First-principles data

PBE predicts that Cd substituting for Al in InGaAlN3 in P3m1 (1 in 4) has a lattice constant a of 3.336 Å, a lattice constant c of 8.217 Å, a mean distance from the doped site to its 4 nearest neighbours of 2.232 Å and a change in volume per atom of 3.475 %.
HSE06 gives a 2D form of PbBr2 (lead bromide) an ionization energy of 7.69 eV.
PBEsol gives a (001)-oriented surface of Cu (copper) (film 8.9 angstroms in thickness) (remark: doubtful) a density of states within about 0.2 eV of the Fermi level of 0.326 states/eV per atom.
PBE+D3(BJ) gives the (101) surface of BaCu2As2 in I4/mmm (11.8 Å film) a density of states within about 0.2 eV of the Fermi level of 0.440 states/eV per atom.
SCAN predicts that the (100) surface of SnSi3 in P2/m (5.7 Å film, hydrogen-capped) (remark: doubtful: it includes the strain energy of another functional's geometry) has a surface energy relative to the bulk and H2 molecules of 0.189 J/m².
PET-MAD-S 1.6 (machine-learned potential) gives CNNbTi in P4/mmm a bulk modulus of 253 GPa.
LDA gives a (110)-oriented surface of InLiO in P4/mmm (film 10.4 angstroms in thickness) a surface energy of 0.62 J/m².
PBEsol predicts that LiS2Sb in C2/c has a volume of 19.7 Å³ per atom.
r2SCAN gives a (001)-oriented surface of epsilon-FeSi-type nickel monosilicide (film 11.2 angstroms in thickness) a surface energy of 0.89 J/m².
PBEsol predicts that a (100)-oriented surface of CN2NbW2 in C2 (film 12.1 angstroms in thickness) has a density of states within about 0.2 eV of the Fermi level of 0.350 states/eV per atom.
PBE gives a neutral Cu(Li) center in Cu2LiP2 in I4/mmm (25-atom supercell) a mean outward shift of the defect site's first shell of neighbours of 0.014 Å and a largest shift of a host atom of 0.341 Å.
PBEsol predicts that a (100)-oriented surface of tetragonal lanthanum oxychloride (film 10.2 angstroms in thickness) has an electron affinity of 1.52 eV.